First-principles data

[DFT (PBEsol)] Cu4Pt3(100) in I4/mmm, slab thickness = 4.1 Å: work function Φ = 5.0 eV
[DFT (PBEsol)] Cr2HfN4V(11-20) in R3m, slab thickness = 4.5 Å: work function Φ = 4.0 eV
[HSE06 hybrid DFT] S5Sc6(110) in C2/m, slab thickness = 15.5 Å: work function Φ = 2.9 eV
[HSE06 hybrid DFT] AuIn2Pd(10-10) in P-3m1, slab thickness = 10.9 Å: work function Φ = 3.8 eV
[v2-sregTM] Rh5V(010) in Cmmm, slab thickness = 11.2 Å: work function Φ = 4.7 eV
[DFT (PBEsol)] CeCoGeH, (100)-cut slab, about 10 Å thick, with lanthanum in place of the outermost cerium: work function Φ = 3.2 eV
[HSE06 hybrid DFT] AgAlZr(11-20) in P63/mmc, slab thickness = 4.5 Å: work function Φ = 4.3 eV
[rev-vdW-DF2] AlMnRuTi(110) in F-43m, slab thickness = 8.4 Å: work function Φ = 4.7 eV